DFT results

| formula | method | areal binding energy [meV Å⁻²] | interface spacing [Å] | interface dipole [eV] |
|---|---|---|---|---|
| bilayer with HfSeS on top of antimonene | r2SCAN+rVV10 | 12.6 | 3.50 | 0.142 |
| bilayer with Mo0.75W0.25S2 on top of MoTe2 | r2SCAN+rVV10 | 17.5 | 3.64 | 0.105 |